Simulation summary

[r2SCAN+rVV10] Ta3B2 (110) (P4/mbm)/NdGaO3 (100) (Pnma) interface: shortest distance across = 1.94 Å, interface dipole = 0.478 eV
[r2SCAN+rVV10] Ta2Ni (110) (I4/mcm)/ZrSiO4 (110) (I4_1/amd) interface: shortest distance across = 2.07 Å, interface dipole = -0.338 eV
[r2SCAN+rVV10] Fm-3m CoSi2(110) on I-42m NiSi3P4(102): shortest distance across = 2.20 Å, interface dipole = 0.0762 eV
[r2SCAN+rVV10] Th (111) (Fm-3m)/MgGeAs2 (100) (I-42d) interface: shortest distance across = 2.90 Å, interface dipole = -0.139 eV